Computed values

We ran HISS on a near-interface Si vacancy in Si3N4/Si(111) (4.6 Å deep on the Si side of interface 1, 4 Si bonds at the site) (remark: one site in one model; a nearby site is lower; a lower state of another sort isn't counted; the same calculation in HSE06 missed its lab check) and found that its spacing of the (q/q−1) and (q+1/q) charge transition levels, U_eff = ε(q/q−1) − ε(q+1/q), at q = +1 is 0.53 eV and its spacing of the (q/q−1) and (q+1/q) charge transition levels, U_eff = ε(q/q−1) − ε(q+1/q), at q = 0 is 0.65 eV.

When Sb in place of Si at the MoSi2(110) (tetragonal) / TaN(0001) (WC-type, Ta-terminated) coincidence interface (minimum-energy site, areal solute density 1/0.71 nm⁻², commensurate 4:9 surface cells, θ = 0.1°, ε(TaN) = 2.8%, 2.5%) is calculated with r2SCAN (remark: an idealized interface, with no sites tried inside the TaN), the shortest Sb-Si distance from the solute is 2.65 Å, the shortest Sb-Mo distance from the solute is 2.69 Å, the shortest Sb-Ta distance from the solute is 2.77 Å, the Bader partial charge of the Sb impurity atom is -0.33 e and the Voronoi cell volume of the Sb solute is 15.6 Å³.

We ran ωB97M-V//ωB97X-D3(BJ) on the gas-phase oxidative addition Pt(CH2CHCH2)2 + CH3OH → PtH(CH2CHCH2)2(CH3O) (remark: this method missed its lab check on transition metals' reaction enthalpies; a species has a lower, rearranged form) and found that its reaction enthalpy ΔHr (298 K) is 116.8 kJ mol⁻¹, its molar Gibbs energy change on reaction at 100 °C and a pressure of 1 bar is 178.0 kJ mol⁻¹, its molar Gibbs energy change on reaction at 200 °C and a pressure of 1 bar is 194.7 kJ mol⁻¹, its molar Gibbs energy change on reaction at 300 °C and a pressure of 1 bar is 211.2 kJ mol⁻¹ and its molar Gibbs energy change on reaction at 400 °C and a pressure of 1 bar is 227.7 kJ mol⁻¹.

We ran RPBE//rev-vdW-DF2 on the reaction cyclo[CCCH2CH2CCH(O)CH2CH2]* → cyclo[CCCH2CH2CH(O)CCH2CH]* + H* on Ir(100) and found that its activation barrier relative to the adsorbed reactant is 0.78 eV.

When interstitial H near the interface of Hf0.5Zr0.5O2/SiO2 on Si(001) (depth 1.7 Å in the amorphous SiO2, from interface 2 (the first interface between SiO2 and Hf0.5Zr0.5O2), 1 O neighbours in charge state +1, 2 Hf in charge state -1) is calculated with HSE06 (remark: one site in one model; one charge is only metastable; this method missed its lab check; includes rebonding), the ΔQ (+1/0) is 7.9 amu^½ Å.

We ran optB86b-vdW on r²SCAN geometries on Nb solute in HfN (hafnium(III) nitride) [Fm-3m, no. 225] (rich limits from the elemental reference phases or the onset of spontaneous vacancy formation, neglecting secondary compound phases) (remark: the same calculation in r2SCAN missed its lab check) and found that its equilibrium Ea for Hf-vacancy-assisted diffusion from the ground-state site, Hf-rich is 6.22 eV and its activation energy for Hf-vacancy-mediated diffusion at equilibrium under N-rich conditions, referenced to the most stable site is 4.56 eV.

When a titanium substitutional on silicon in Si2N2O (disilicon dinitride oxide) [Cmc2_1, no. 36] (overall spin moment 1 μB when the defect charge is -1, 2 μB when it is -2) is calculated with DD-r²SCAN (remark: one charge is never the lowest (negative U); such values missed their lab check), the 0 K emission peak width (FWHM) for capture of a VBM hole by the -2 charge state is 0.61 eV.

When an O atom (neighbours Ga at 1.85 Å (which has 4 O), Ga at 1.88 Å (5 O), Ga at 2.01 Å (5 O)) in amorphous Ga2O3 (defect-free, quenched sample 8) is calculated with HSE06 ΔSCF on r²SCAN geometries (remark: not checked against measurements; a learned potential made the glass), the XPS chemical shift ΔEb of the O 1s level relative to its mean in the defect-free film is -0.11 eV.

We ran LAK on r²SCAN geometries on an O atom (bonded to 1 In, 1 Ga and 2 Zn; 3.40 Å from the defect) at an O vacancy holding two H (charge +2; as one H on metal and a hydroxyl; the missing O was bonded to 4 Zn; nearest metals Zn at 1.9 Å, Zn at 1.9 Å, Zn at 2.0 Å, Zn at 2.0 Å and Ga at 3.6 Å) in amorphous In-Ga-Zn oxide (In:Ga:Zn = 5:1:6) (remark: such values missed their lab check; a learned potential made the glass) and found that its ¹⁷O quadrupole coupling constant (C_Q) is 2.09 MHz.

We ran r²SCAN+rVV10 with HSE06 band edges on K on Mo's site in 2H-MoSe2 [P63/mmc] and found that its ZPL position for hole capture by a center of charge -2 is 0.87 eV, its E_rel (h⁺ capture at q = -2) is 0.04 eV and its 300 K emission peak width (FWHM) for capture of a VBM hole by the -2 charge state is 0.11 eV.

When anatase TiO2 co-doped with 1 Ga and 1 Sb on Ti sites per 16 formula units (cell relaxed to zero stress, most favorable configuration found, in space group Pm) is calculated with r²SCAN+rVV10 (remark: not checked against measurements), the average bond length dav of Ti is 1.946 Å, the CN_eff(Ti) is 5.9, the average bond length dav of Sb is 1.966 Å, the CN_eff(Sb) is 6, the average bond length dav of Ga is 1.974 Å and the CN_eff(Ga) is 6.

We ran r²SCAN with HSE06 band edges on N on O's site in rutile SnO2 [P42/mnm] (in the growth that favours it most, with chemical potentials relative to the elements of -1.03 eV for N and -2.81 eV for O) (remark: not checked against measurements) and found that its E_f(q = +3, EF = E_VBM) is 1.15 eV and its E_f(q = +2, EF = E_VBM) is 1.75 eV.

We ran DD-PBE0 on HSE06 geometries on a pair made of hydrogen in an interstitial position and a missing oxygen atom in ZrSiO4 (zirconium(IV) silicate) [I4_1/amd, no. 141] (charge -2, spin 1/2, about C1 symmetry, nucleus: O with 1 Si at 1.72 Å and 2 Zr at 2.11 to 2.23 Å, 3.81 Å from the atom with the most spin) and found that its ¹⁷O isotropic hyperfine coupling constant is -16.3 MHz, its ¹⁷O anisotropic hfi parameter (A∥ − a)/2 is -1.80 MHz and its N↑ − N↓ in the atom's Voronoi cell is 0.013 electrons.

We ran r2SCAN on near-interfacial O_i defect in an a-HfO2/a-InGa3Zn2O8 stack (0.1 Å into the amorphous HfO2 from interface 2, bonded to 1 In + 2 O at charge +2, bonded to 2 Ga + 1 In + 1 Zn at charge -2, Fermi level at the VBM of amorphous InGa3Zn2O8, against O2 molecules) (remark: one site in one model; the defect moves or rebonds away from this site; not checked against measurements) and found that its formation energy of the 0 charge state is 0.44 eV, its formation energy of the -1 charge state is 2.25 eV and its formation energy of the -2 charge state is 3.11 eV.

When an F atom (bonded to Ta, and to Hf of the surface; F-Ta 2.11 Å, F-surface Hf 2.18 Å) of intact adsorbed TaF5 on amorphous HfO2 with 6.7 OH groups/nm² (surface coverage 0.84 nm⁻²) is calculated with HSE06 ΔSCF on r²SCAN+rVV10 geometries (remark: not checked against measurements; one small patch, and a learned potential made the glass), the EB(F 1s) minus mean EB of the 5 F bonded to Ta in gaseous TaF5 is -3.38 eV.

We ran LAK on r²SCAN geometries on an O atom (bonded to 1 In and 4 Zn; to 4 Zn without the defect; 2.82 Å from the defect) at an O vacancy (charge 0; the missing O was bonded to 2 In and 2 Zn; nearest metals Zn at 2.1 Å, Zn at 2.2 Å, In at 2.3 Å, In at 2.6 Å and Zn at 3.3 Å) in amorphous In-Zn-O with In:Zn = 1:2 (remark: such values missed their lab check; a learned potential made the glass; the sign means little, as η is near 1) and found that its ¹⁷O quadrupole coupling constant (C_Q) is 2.19 MHz.